- La<sub>4</sub>Cu<sub>6</sub>O<sub>4</sub>Se<sub>5</sub> [#139]: r2SCAN meta-GGA crystallographic density D<sub>x</sub> 6.85 g/cm3, atomization energy per atom 5.20 eV atom⁻¹
- LiAgBe<sub>4</sub> [#216]: r2SCAN meta-GGA crystallographic density D<sub>x</sub> 4.15 g/cm3, E<sub>hull</sub> (compound itself excluded from the hull) 9 meV per atom, atomization energy per atom 3.32 eV atom⁻¹, density of states at the Fermi energy 0.16 per eV per atom
- Li<sub>6</sub>NbPS<sub>8</sub> [#6]: r2SCAN meta-GGA crystallographic density D<sub>x</sub> 2.11 g/cm3, E<sub>hull</sub> (compound itself excluded from the hull) 11 meV per atom, atomization energy per atom 3.89 eV atom⁻¹
- Zn4Ni3O8 [I4/mmm]: r2SCAN+U crystallographic density D<sub>x</sub> 6.31 g/cm3, E<sub>hull</sub> (compound itself excluded from the hull) 61 meV per atom
- NbSbO<sub>4</sub> [#9]: r2SCAN meta-GGA crystallographic density D<sub>x</sub> 5.62 g/cm3, E<sub>hull</sub> (compound itself excluded from the hull) 5 meV per atom, atomization energy per atom 5.69 eV atom⁻¹; vs experiment: NbSbO4 (stibiocolumbite, Pna21): density 5.728 g/cm³ (calculated from X-ray cell)
- LiOsF<sub>6</sub> [#148]: r2SCAN meta-GGA crystallographic density D<sub>x</sub> 5.16 g/cm3, E<sub>hull</sub> (compound itself excluded from the hull) -122 meV per atom, atomization energy per atom 4.24 eV atom⁻¹
- MgS<sub>2</sub>O<sub>6</sub> [#14]: r2SCAN meta-GGA crystallographic density D<sub>x</sub> 2.62 g/cm3, E<sub>hull</sub> (compound itself excluded from the hull) 32 meV per atom, atomization energy per atom 4.51 eV atom⁻¹
- MgNi<sub>3</sub> [#221]: r2SCAN meta-GGA crystallographic density D<sub>x</sub> 7.09 g/cm3, E<sub>hull</sub> (compound itself excluded from the hull) 102 meV per atom, atomization energy per atom 3.94 eV atom⁻¹, density of states at the Fermi energy 0.71 per eV per atom
- ZrNi<sub>4</sub>P<sub>2</sub> [#136]: r2SCAN+rVV10 crystallographic density D<sub>x</sub> 7.71 g/cm3, E<sub>hull</sub> (compound itself excluded from the hull) -21 meV per atom, atomization energy per atom 5.54 eV atom⁻¹, density of states at the Fermi energy 0.82 per eV per atom
- Na2LiGe [F-43m]: r2SCAN meta-GGA crystallographic density D<sub>x</sub> 2.48 g/cm3, E<sub>hull</sub> (compound itself excluded from the hull) 98 meV per atom, atomization energy per atom 2.01 eV atom⁻¹, density of states at the Fermi energy 0.58 per eV per atom
- WMo<sub>4</sub>N<sub>3</sub> [#187]: r2SCAN meta-GGA crystallographic density D<sub>x</sub> 10.98 g/cm3, atomization energy per atom 5.98 eV atom⁻¹, density of states at the Fermi energy 0.588 per eV per atom
- ScMn<sub>6</sub>Ge<sub>6</sub> [#71]: r2SCAN meta-GGA crystallographic density D<sub>x</sub> 7.32 g/cm3, atomization energy per atom 3.86 eV atom⁻¹, density of states at the Fermi energy 0.398 per eV per atom
- Cs<sub>3</sub>MnF<sub>5</sub> [#123]: r2SCAN+U crystallographic density D<sub>x</sub> 4.72 g/cm3, E<sub>hull</sub> (compound itself excluded from the hull) 3 meV per atom
- NaBa2Fe3O7 [R3]: r2SCAN meta-GGA crystallographic density D<sub>x</sub> 4.56 g/cm3, atomization energy per atom 5.07 eV atom⁻¹
- CoBe [#221]: r2SCAN meta-GGA crystallographic density D<sub>x</sub> 6.62 g/cm3, E<sub>hull</sub> (compound itself excluded from the hull) 4 meV per atom, atomization energy per atom 4.44 eV atom⁻¹, density of states at the Fermi energy 0.85 per eV per atom; vs experiment: density 6.307 g/cm³ (X-ray density)
- K<sub>2</sub>V<sub>2</sub>O<sub>5</sub> [#43]: r2SCAN meta-GGA crystallographic density D<sub>x</sub> 2.74 g/cm3, E<sub>hull</sub> (compound itself excluded from the hull) 126 meV per atom, atomization energy per atom 5.20 eV atom⁻¹, density of states at the Fermi energy 0.12 per eV per atom